Computed values

r2SCAN+rVV10 run on methyl-modified amorphous SiO2 (SiOCH surrogate, 2.8 Si-CH3 and 1.4 OH groups/nm²) with O-H* converted to O-MoO2Br* by MoO2Br2 through HBr elimination, H2 adsorbed, surface cell area 1.45 nm² (remark: not checked against measurements; one patch of a glass that a learned potential made; the slab may have a lower form) finished: ΔE_ads for the molecularly adsorbed state (negative = stable) = -0.04 eV
r2SCAN meta-GGA run on amorphous In2O3, In atom (bonded to 7 O; 3.68 Å from the defect) at an O vacancy (charge +2; the missing O was bonded to 3 In; nearest metals In at 2.2 Å, In at 2.6 Å, In at 2.7 Å, In at 3.4 Å and In at 3.7 Å) (remark: such values missed their lab check, which had only other elements; a learned potential made the glass; includes a lasting rearrangement of the glass) finished: ¹¹⁵In NMR quadrupolar coupling parameter C_Q = 38 MHz, electric field gradient asymmetry parameter = 0.80
HSE06 on r2SCAN geometries run on amorphous In-Ga oxide (In:Ga = 1:1), O atom (bonded to 3 In and 1 Ga; 3.03 Å from the defect) at interstitial H (charge -1; as H on metal; nearest metals In at 1.9 Å, In at 2.3 Å, In at 2.7 Å, In at 3.2 Å and Ga at 3.4 Å) (remark: such values missed their lab check; a learned potential made the glass; usually not the lowest form at this charge) finished: ¹⁷O C_Q = 2.34 MHz
r2SCAN+rVV10 on rescaled rev-vdW-DF2 geometries run on Cu(110) with one Cu atom 3.7 Å below the surface replaced by Ag (remark: the same calculation in rev-vdW-DF2 missed its lab check on pure metals) finished: Ag-for-Cu substitution energy vs. solid silver and copper = 0.51 eV
HSE06 on r2SCAN geometries run on amorphous Ga-Zn oxide (Ga:Zn = 1:1), O atom (bonded to 3 Ga; 3.19 Å from the defect) at an O vacancy holding two H (charge +2; as one H on metal and a hydroxyl; the missing O was bonded to 2 Ga and 2 Zn; nearest metals Ga at 1.8 Å, Zn at 2.6 Å, Zn at 2.9 Å, Ga at 3.0 Å and Zn at 3.1 Å) (remark: such values missed their lab check; a learned potential made the glass) finished: ¹⁷O C_Q = 6.07 MHz
RPBE//rev-vdW-DF2 run on CH3OH adsorbed on Mo(111) (remark: the same calculation in rev-vdW-DF2 missed its lab check) finished: adsorption energy E_ads (negative = bound) = -0.39 eV, formation energy referenced to gas-phase CH4, H2O and H2 = 0.90 eV
r2SCAN+rVV10 run on Sc in place of Hf paired with a vacancy of O at the 180° domain wall on (010) in polar orthorhombic (Pca21) Hf0.5Zr0.5O2, with the tetragonal pattern reversed and the polar layers in register, which is locally Pbca, cations ordered in planes that alternate along c, charge +1, defect at (0, 0, 0) and (0.25, -0.25, 0.25) of the non-polar parent's cell, 3-fold O site, one defect per 53 Å² of wall, wall moving with oxygen crossing the cation plane (remark: not checked against measurements) finished: E_b of the pristine domain wall (same wall area) = 0.743 eV
transition-state theory on rev-vdW-DF2//r2SCAN+rVV10 run on amorphous Ta2O5 with 4.7×10¹⁴ OH/cm², reaction MoCl5 → MoCl4* + Cl* at a full inhibitor layer of butylphosphonic acid (bound by BuPO3H2 + OH* → PC4H10O3* + H2O; 4.7 per nm²), 1.27 nm² slab cell, gas phase at 10 Pa (remark: not checked against measurements; from a constrained structure, not a true saddle; one patch of a glass that a learned potential made; the final products' energy is unknown; the slab has a lower form; with estimated vibrations) finished: log10(r_net / s⁻¹) per site at 250 °C, competing reactions neglected = -50.0, log10(r_net / s⁻¹) per site at 400 °C, competing reactions neglected = -38.8, log10(r_net / s⁻¹) per site at 550 °C, competing reactions neglected = -31.7
RPBE//rev-vdW-DF2 run on reaction Ru(C2H5)Cp(CO)2* → RuCp(CO)2* + C2H5* on Ru(0001) precovered with 7.5 NH per nm², supercell area of 1.59 nm² (remark: the reactant is unbound in this method, so this means little) finished: activation barrier relative to the adsorbed reactant = 1.05 eV
transition-state theory on rev-vdW-DF2//r2SCAN+rVV10 run on amorphous Al2O3 with 7.2×10¹⁴ OH/cm², reaction O-H* + Hf(NMe2)4 → O-Hf(NMe2)3* + HNMe2 (Hf(NMe2)4 = tetrakis(dimethylamido)hafnium) at a full inhibitor layer of bis(dimethylamino)dimethylsilane (bound by SiMe2(NMe2)2 + H* → SiC4H12N* + C2H7N; 1.8 per nm²), 1.11 nm² slab cell, gas phase at 10 Pa (remark: not checked against measurements; one patch of a glass that a learned potential made; the slab has a lower form; the top may be a constrained point on the way into the layer; with estimated vibrations) finished: log10(r_net / s⁻¹) per site at 150 °C, competing reactions neglected = -7.5, log10(r_net / s⁻¹) per site at 250 °C, competing reactions neglected = -7.4, log10(r_net / s⁻¹) per site at 350 °C, competing reactions neglected = -7.3
r2SCAN+rVV10 run on mono-H-terminated Si(111), one H per top-layer Si, etch step (*Si)SiH2(OH) → *Si(OH) + SiH2(g) (SiH2 leaving), 1.15 nm² supercell (remark: this method missed its lab check on barriers; a structure isn't fully relaxed; the products lie above the transition state; the saddle covers only part of the step) finished: overall energy barrier, desorption included (largest energy rise from any state to any later state) = 3.08 eV
harmonic transition-state theory on optB88-vdW//rev-vdW-DF2 run on Ni(CO)4* → Ni(CO)3* + CO* on Ni/Si-terminated NiSi(111) with 2.6 Si/nm² preadsorbed, supercell area of 1.16 nm² (remark: the same calculation in rev-vdW-DF2 missed its lab check on clean surfaces' barriers; only an estimate, as no saddle converged; may be too fast, as any rise to the separated fragments isn't counted) finished: log10 of the forward rate constant in s⁻¹ at 200 °C = 3.9, log10 of the forward rate constant in s⁻¹ at 300 °C = 5.2, log10 of the forward rate constant in s⁻¹ at 400 °C = 6.2, log10 of the reactive sticking coefficient at 300 °C = -6.6
optB88-vdW//rev-vdW-DF2 run on the reaction CH2CCHC* → CHCCHC* + H* on Rh(111) (remark: not checked against measurements) finished: ΔE_rxn (species adsorbed separately) = 0.12 eV
scalar-relativistic r2SCAN run on pair of neutral V and Ru atoms in vacuum, vs. E_cm, classical scattering on the repulsive part of V(r), lowest state found (remark: not checked against measurements) finished: momentum-transfer cross section at 100 eV = 3.54 Å², momentum-transfer cross section at 300 eV = 2.33 Å², momentum-transfer cross section at 1000 eV = 1.35 Å², momentum-transfer cross section at 3000 eV = 0.697 Å²
r2SCAN with a full core hole run on a-InGaZnO (In:Ga:Zn = 5:1:6), O atom (neighbours Zn at 2.00 Å (which has 4 O), In at 2.10 Å (5 O), In at 2.11 Å (6 O), Zn at 2.13 Å (4 O); 2.59 Å from the defect) at an O vacancy (charge 0; the missing O was bonded to 2 In and 2 Zn; nearest metals In at 1.4 Å, Zn at 2.2 Å, Zn at 2.6 Å, Zn at 2.6 Å and In at 2.7 Å), 1 eV broadening, energies calibrated against the measured ZnO peak (remark: such values missed their lab check; a learned potential made the glass) finished: oxygen K-edge XAS onset (0.25 Mb cross-section threshold) = 531.47 eV, E_centroid (O K-edge XAS, 528–548 eV) = 538.72 eV, energy position of peak 1 of 3 in the O K-edge X-ray absorption near-edge structure = 534.2 eV, O K-edge absorption peak energy (2nd of 3 peaks) = 539.2 eV, hν at O K-edge XAS peak 3 of 3 = 545.9 eV
LAK on r2SCAN geometries run on non-crystalline In-Zn oxide of metal composition In:Zn = 1:2, O atom (bonded to 3 In and 1 Zn; 3.44 Å from the defect) at interstitial H (charge +1; as a hydroxyl; nearest metals Zn at 2.4 Å, Zn at 2.6 Å, Zn at 2.6 Å, In at 2.7 Å and Zn at 2.8 Å) (remark: such values missed their lab check; a learned potential made the glass) finished: ¹⁷O C_Q = 2.17 MHz
r2SCAN meta-GGA run on low-density a-InGaZnO4 (ρ = 5.53 g/cm³), 11 O atoms (those within 4 Å of the defect) at an O vacancy (charge 0; the missing O was bonded to 2 Ga and 2 Zn; nearest metals Ga at 1.2 Å, Zn at 1.8 Å, Zn at 1.9 Å, Ga at 2.6 Å and Ga at 2.9 Å) (remark: not checked against measurements; a learned potential made the glass) finished: mean O 1s binding energy shift in the initial-state approximation, relative to the same atoms without the defect = 0.16 eV
harmonic transition-state theory on optB88-vdW//rev-vdW-DF2 run on the reaction CHOH* → HCO* + H* on Si-terminated C54-TiSi2(111) (remark: the same calculation in rev-vdW-DF2 missed its lab check on barriers) finished: log10 of the forward rate constant in s⁻¹ at 200 °C = 9.1, log10 of the forward rate constant in s⁻¹ at 300 °C = 9.8, log10 of the forward rate constant in s⁻¹ at 400 °C = 10.3, log10 of the reverse reaction rate per site in s⁻¹ at unit coverages and 300 °C = 1.8
transition-state theory on optB88-vdW//r2SCAN+rVV10 run on amorphous HfO2 with 6.7×10¹⁴ OH/cm², butylphosphonic acid adsorbed, 1.19 nm² slab cell, gas phase at 10 Pa (remark: not checked against measurements; one patch of a glass that a learned potential made) finished: log10 of the equilibrium fractional coverage by the intact molecule at 250 °C, ignoring reactions = 0.0
r2SCAN+rVV10 run on bare W(110), MoCl5 adsorbed on a full inhibitor layer of benzaldehyde (bound by benzaldehyde → C7H5O* + ½ H2; 2.0 per nm²), less one molecule per cell,, 1.48 nm² cell (remark: not checked against measurements) finished: ΔE_ads for the molecularly adsorbed state (negative = stable) = -6.75 eV
LAK + Boltzmann transport with a constant mean free path run on Sr2GeN2 (Cmce), r2SCAN structure, axes a < b < c (remark: the same calculation in r2SCAN missed its lab check; its Fermi surface is small, so slight doping could change this greatly; the mean Hall coefficient's sign depends on the scattering that is assumed; so anisotropic that a polycrystal's value can lie far from the mean) finished: ordinary Hall effect (OHE) coefficient in a weak a-axis magnetic field at 295 K (negative for electrons) = 253 ×10⁻¹⁰ m³/C, initial slope dρ_H/dB of the ordinary Hall resistivity for B ∥ b at 295 K (negative if electron-like) = -43.7 ×10⁻¹⁰ m³/C, low-field ordinary Hall coeff. (295 K, B ∥ c, n-type negative) = -224 ×10⁻¹⁰ m³/C, ordinary R_H at 295 K (low-field limit, directional average, negative if electron-like) = -4.90 ×10⁻¹⁰ m³/C
harmonic transition-state theory on rev-vdW-DF2 run on the reaction SiH3OC(CH3)(CHC(CH3)(O))* → acac* + SiH3* on Ir(211), acac: acetylacetonate (remark: this method missed its lab check on barriers; the path may rise further; the barrier may be far too high, as the path may not begin at the reactant's lowest pose; it probably has a faster way to split; only an estimate, as no saddle converged; a reactant or product has no intact minimum; further bonds break past the saddle) finished: log10 of the reactive sticking coefficient at 300 °C = 0.0
r2SCAN+rVV10 run on wurtzite-type AlN with boron substituted on 6.25% of the cation sites, zero stress, one Al45B3N48 special quasirandom structure (SQS) finished: calculated density = 3.300 g/cm^3, effective polar phonon frequency normal to the c axis = 673 cm-1, effective polar phonon frequency along the c axis = 624 cm-1
B3LYP-D4/C-PCM run on third intermediate in the aqueous cleavage of the Si-O bond of SiF2-O in the ring SiF2O(SiH2O)3 (a cluster model of SiO2) by F⁻, 3 further explicit waters, etchant at 1 mol/L, associative path; at this point: adduct finished: Si(central)–O(leaving) bond length = 1.992 Å